According to r²SCAN+SOC, Zr3Sn (001) (space group Cmcm) (5.1 Å thick) (remark: doubtful: it includes the strain energy of another functional's geometry) has a specific surface energy of 1.54 J m-2. At the N12 level, TiRuRhIn (110) (space group F-43m) (6.6 Å thick) (remark: doubtful: it includes the strain energy of another functional's geometry) shows a specific surface energy of 2.03 J m-2.